First-principles data

1. tetragonal LuPt$_8$ (I4/mmm), (301)-oriented surface: r²SCAN work function 5.08 eV
2. hexagonal Y$_2$Pt$_3$Cu (P6$_3$/mmc), (11$\bar{2}$2)-oriented surface: r²SCAN work function 3.58 eV
3. monoclinic GdB$_2$O$_4$F (P2$_1$/c): r²SCAN shear modulus μ 91 GPa, Young's modulus E 231 GPa
4. cubic Nb$_3$Co$_2$Si (Fd$\bar{3}$m): r²SCAN bulk modulus K 202 GPa
5. Ba2CaP2 (P21/c): DD-r2SCANH with spin-orbit coupling calculated bandgap energy 2.51 eV
6. monoclinic Co$_5$Ir$_2$ (C2/m), (31$\bar{1}$)-oriented surface: r²SCAN work function 5.16 eV
7. tetragonal MgIn$_2$SnAs$_4$ (I$\bar{4}$2m): r²SCAN average volume per atom 28.1 Å^3/atom
8. monoclinic Li$_3$Ta$_{12}$O$_{31}$ (Pm): r²SCAN shear modulus μ 81 GPa, Young's modulus E 207 GPa
9. monoclinic MgAl(HPO$_4$)(PO$_4$)·2H$_2$O (P2$_1$): r2SCAN+rVV10 average volume per atom 9.6 Å^3/atom
10. tetragonal FeCo$_4$Ga$_5$ (P4/mmm): r²SCAN formation energy -0.15 eV atom⁻¹
11. cubic Sc$_2$OsPb (Fm$\bar{3}$m): r²SCAN ρ 10.36 g/cm³, formation energy ΔE$_{cp}$ relative to the most competing phases 235 meV atom⁻¹, cohesive energy 5.04 eV atom⁻¹, density of states at the Fermi level 0.50 per eV per atom
12. C40 TaSi$_2$ (P6$_4$22), (20$\bar{2}$1)-oriented surface: r²SCAN work function 4.43 eV; vs observed: TaSi2 (P6222): work function = 4.71 eV (298 K)
13. orthorhombic SrPtSn (Pnma), neutral Sn-site vacancy, tin chemical potential at its upper limit: r²SCAN ΔE$_f$ 1.77 eV
14. trigonal Mg$_2$Ga$_2$Se$_5$ (P$\bar{3}$m1): HSE06+D3 net magnetic moment μ 0.00 Bohr magnetons per atom
15. Ti3Sn7O20 (Cmmm): r²SCAN shear modulus μ 104 GPa, Young's modulus E 268 GPa
16. tetragonal ordered Mg$_{0.8}$Zn$_{0.2}$O (I4/m): derived from HSE06, and from the study of doping limits (r2SCAN, against HSE06's band edges) separation of the n-type and p-type Fermi-level pinning energies 3.71 eV
17. rhombohedral ordered Hg$_{0.5}$Zn$_{0.5}$S (R3m): the study of doping limits (r2SCAN+rVV10, against HSE06's band edges) E$_C$ − E$_F$ at the n-type doping limit -0.07 eV, p-type doping limit above the VBM -0.15 eV, larger of the n-type and p-type doping limits -0.07 eV
18. monoclinic Ni$_2$AlSi (P2$_1$), (001)-oriented surface: RPA, on RPBE's structures adsorption energy of CO in the random phase approximation -1.12 eV
19. trigonal ScTaC (P$\bar{3}$m1): r²SCAN net magnetic moment μ 0.00 Bohr magnetons per atom
20. monoclinic Ca$_5$Si$_2$N$_6$ (C2/m): HSE06 with spin-orbit coupling where it matters, at 300 K n-type DOS effective mass m$_d$* at the HSE06 level 1.69 m_e
21. K6PdSn2 (R-3m): r²SCAN ρ 2.71 g/cm³, formation energy ΔE$_{cp}$ relative to the most competing phases 57 meV atom⁻¹, cohesive energy 1.93 eV atom⁻¹, density of states at the Fermi level 0.32 per eV per atom
22. triclinic Ti$_7$Mo(CO$_3$)$_{16}$ (P$\bar{1}$): r²SCAN formation energy -1.91 eV atom⁻¹
23. hexagonal Ca$_6$Co$_6$IBr$_2$ (P$\bar{6}$m2): r²SCAN bulk modulus K 51 GPa
24. orthorhombic Ti$_2$Zn$_3$Al$_3$ (Pmmm): r2SCAN+rVV10 formation energy -0.40 eV atom⁻¹